formula	space group	theory	result
Sc$_{3}$AuC$_{2}$	P6$_{3}$/mmc	DFT (r2SCAN)	energy of formation -0.7 eV per atom
BaPtGaAl$_{2}$	I4mm	DFT (r2SCAN)	absorption of a small sphere in water (400 to 700 nm) 20 μm²/μm³; absorption of a small sphere in water (700 to 1350 nm) 4.4 μm²/μm³
Cu$_{2}$MgSiSe$_{2}$S$_{2}$	Fmm2	r2SCAN shifted to the HSE06 gap	calculated onset above band gap 0.10 eV; onset of direct absorption at 10 per μm 3.42 eV; direct absorption at 589 nm 0.00 per μm; efficiency of an ideal solar cell 0.5 μm thick by direct absorption 11.4 %
Li2Sb(CO3)(PO4)	P21/m	DFT (r2SCAN)	field gradient Vzz (Li) -0.114 ×10²¹ V/m²; field gradient's asymmetry (Li) 0.96; quadrupole coupling size (Li) 0.111 MHz; highest NQR line (Li) 0.063 MHz; field gradient Vzz (Sb) -28.2 ×10²¹ V/m²; field gradient's asymmetry (Sb) 0.17